{"formula": "bixbyite In2O3", "sg": "Ia-3", "case": "vacancy of O next to interstitial H, net spin 1 μB at charge +2 and 0 μB at charge +1, in a metastable form at charge +1", "xc": "HSE06", "remark": "one charge is never the lowest (negative U); the pair isn't bound at some charges; such energies were too low in their lab check", "vertical photoionisation energy for electron release from charge state +1 [eV]": 0.73}
{"formula": "m-HfO2", "case": "S atom occupying an O lattice site (SO), oxygen site having 3 hafnium neighbours, mean distance 2.08 Å, excess of spin-up over spin-down worth 1 μB at charge +5 and 0 μB at charge +4", "xc": "HISS", "remark": "it has rearranged away from the named sites; one charge is never the lowest (negative U); the same atoms are lower as another defect; an unsure charge correction; the host also self-traps holes; such values missed their lab check", "vertical optical ionization energy, hole to the valence band, initial charge state +5 [eV]": 2.27}
{"formula": "α-quartz SiO2", "sg": "P3221", "case": "F on O's site, net spin 1 μB at charge 0 and 0 μB at charge -1, in a metastable form at charge 0", "xc": "r2SCAN", "remark": "one charge is never the lowest (negative U); it has rearranged away from the named sites; such energies were too low in their lab check", "vertical photoionisation energy for electron release from charge state -1 [eV]": 5.36, "vertical emission energy for recombination of a valence band hole with the defect in charge state -1 [eV]": 1.24}
{"formula": "HfZrO4", "sg": "Pc", "case": "Pt on Hf's site, net spin 0 μB at charge -2 and 1 μB at charge -3, in a metastable form at charge -2", "xc": "HISS", "remark": "it has rearranged away from the named sites; one charge is never the lowest (negative U); such values missed their lab check", "vertical photoionisation energy for electron release from charge state -3 [eV]": 3.59}
{"formula": "monoclinic ZrO2", "case": "Zr vacancy defect (VZr), total magnetization (μB): 1 for q = -1, 0 for q = -2, metastable minimum for q = -1", "xc": "r2SCAN", "remark": "one charge is never the lowest (negative U); the host also self-traps holes; such energies were too low in their lab check", "vertical optical ionization energy, hole to the valence band, initial charge state -1 [eV]": 2.69}
{"formula": "zinc-blende GaAs", "sg": "F-43m", "case": "Pt on Ga's site, net spin 0 μB at charge -1 and 1 μB at charge -2", "xc": "r2SCAN", "remark": "the spin is unsure; a lower electronic state was found; such energies were too low in their lab check", "vertical photoionisation energy for electron release from charge state -2 [eV]": 0.19, "vertical emission energy for recombination of a valence band hole with the defect in charge state -2 [eV]": 0.76}
{"formula": "α-Al2O3", "case": "interstitial Co (Co_i), total spin moment of 1 μB in the 0 charge state and 0 μB in the -1 charge state", "xc": "r2SCAN", "remark": "one charge is never the lowest (negative U); a lower electronic state was found; such energies were too low in their lab check", "vertical photoionisation energy for electron release from charge state -1 [eV]": 2.84, "vertical emission energy for recombination of a valence band hole with the defect in charge state -1 [eV]": 4.31}
{"formula": "wurtzite GaN", "sg": "P63mc, #186", "case": "interstitial Rh (Rh_i), total spin moment of 2 μB in the +1 charge state and 1 μB in the 0 charge state", "xc": "r2SCAN", "remark": "such energies were too low in their lab check", "vertical photoionisation energy for electron release from charge state 0 [eV]": 1.74, "vertical emission energy for recombination of a valence band hole with the defect in charge state 0 [eV]": 0.62}
{"formula": "hexagonal La2O3", "case": "Zr atom occupying a La lattice site (ZrLa), total magnetization (μB): 0 for q = +1, 1 for q = 0, metastable minimum for q = +1", "xc": "HISS", "remark": "such values missed their lab check", "vertical photoionisation energy for electron release from charge state 0 [eV]": 1.71}
{"formula": "4H-SiC", "sg": "P63mc, #186", "case": "F atom occupying a C lattice site (FC), at a hexagonal (h) C lattice site, total spin moment 1 μB in the 0 charge state and 0 μB in the -1 charge state, a metastable rather than ground state in the 0 charge state", "xc": "HSE06", "remark": "such energies were too low in their lab check", "vertical photoionisation energy for electron release from charge state -1 [eV]": 0.73, "vertical emission energy for recombination of a valence band hole with the defect in charge state -1 [eV]": 2.41}
{"formula": "β-Si3N4", "case": "Sb atom occupying a Si lattice site (SbSi), total spin moment of 1 μB in the -2 charge state and 0 μB in the -3 charge state", "xc": "HSE06", "remark": "it has rearranged away from the named sites; such energies were too low in their lab check", "vertical photoionisation energy for electron release from charge state -3 [eV]": 2.10, "vertical emission energy for recombination of a valence band hole with the defect in charge state -3 [eV]": 3.67}
{"formula": "zinc blende BN", "case": "O atom occupying a N lattice site (ON), total spin moment of 0 μB in the +1 charge state and 1 μB in the 0 charge state", "xc": "HISS", "remark": "one charge is never the lowest (negative U); such values missed their lab check", "vertical photoionisation energy for electron release from charge state 0 [eV]": 1.77, "vertical emission energy for recombination of a valence band hole with the defect in charge state 0 [eV]": 4.88}
{"formula": "beta-Ga2O3", "sg": "C2/m, #12", "case": "Pt atom occupying a Ga lattice site (PtGa), gallium site having 6 oxygen neighbours, mean distance 2.00 Å, excess of spin-up over spin-down worth 1 μB at charge 0 and 0 μB at charge -1", "xc": "HSE06", "remark": "a lower electronic state was found; such energies were too low in their lab check", "vertical photoionisation energy for electron release from charge state -1 [eV]": 1.65}
{"formula": "CuAu-type In0.5Ga0.5As", "case": "Nb atom occupying a Ga lattice site (NbGa), total spin moment of 1 μB in the +1 charge state and 2 μB in the 0 charge state", "xc": "r2SCAN", "remark": "such energies were too low in their lab check", "vertical photoionisation energy for electron release from charge state 0 [eV]": 0.11, "vertical emission energy for recombination of a valence band hole with the defect in charge state 0 [eV]": 0.19}
{"formula": "c-Si", "case": "interstitial B (B_i), total spin moment of 1 μB in the 0 charge state and 0 μB in the -1 charge state", "xc": "r2SCAN", "remark": "one charge is never the lowest (negative U); such energies were too low in their lab check", "vertical photoionisation energy for electron release from charge state -1 [eV]": 0.40, "vertical emission energy for recombination of a valence band hole with the defect in charge state -1 [eV]": 0.37, "vertical optical ionization energy, hole to the valence band, initial charge state 0 [eV]": 0.77}
{"formula": "ZnGaInO4", "sg": "P2/m, #10", "case": "P atom occupying an O lattice site (PO), cation-ordered structure, O site coordinated by 2 Ga + 2 Zn, average distance 2.03 Å, total magnetic moment 1 μB for q = 0 and 0 μB for q = -1, metastable configuration for q = -1", "xc": "DD-r2SCAN", "remark": "one charge is never the lowest (negative U); such values missed their lab check", "vertical photoionisation energy for electron release from charge state -1 [eV]": 2.04, "vertical emission energy for recombination of a valence band hole with the defect in charge state -1 [eV]": 2.04}
{"formula": "rutile TiO2", "sg": "P42/mnm, #136", "case": "Ag atom occupying a Ti lattice site (AgTi), total spin moment of 0 μB in the +1 charge state and 1 μB in the 0 charge state", "xc": "HISS", "remark": "the same atoms are lower as another defect; depends on the cell's size; the host also self-traps holes; such values missed their lab check", "vertical optical ionization energy, hole to the valence band, initial charge state +1 [eV]": 1.99}
{"formula": "wurtzite ZnO", "sg": "P63mc", "case": "vacancy of O next to a vacancy of O, net spin 0 μB at charge +2 and 1 μB at charge +1", "xc": "r2SCAN", "remark": "one charge is never the lowest (negative U); such energies were too low in their lab check", "vertical photoionisation energy for electron release from charge state +1 [eV]": 1.22}